First-principles data

Calculations on In4Sb3Se (space group I-42m) with r2SCAN+rVV10 yield a ΔHf of -0.21 eV per atom.
Calculations on Lu2Ge2O7 (space group Pnma) with DFT-r2SCAN yield a ΔHf of -2.77 eV per atom.